At the MACE-MPA-0 (machine-learned potential) level, YWAs3 in P21/m shows a volume of 30.1 Å³/atom.
At the PBEsol level, a neutral In vacancy in InGaF6 in P-31c (48-atom cell) shows a net spin moment of the cell of 3 μB and a largest spin moment on one atom of 0.464 μB.